DFT results

- alpha-cristobalite SiO₂ (101) surface carrying 4.9 × 10¹⁴ single silanols/cm², band of the Si-O stretch of OH bonded to Si (mixed with the motion of the slab's own bonds; the higher in wavenumber of 2 such; one mode per cell) at the reacting site after the step O-H* + MoOCl4 → O-MoOCl3* + HCl, simulation cell of 1.6 nm²: PBEsol (remark: the product may have lower forms) mean length of the stretching bonds 1.625 Å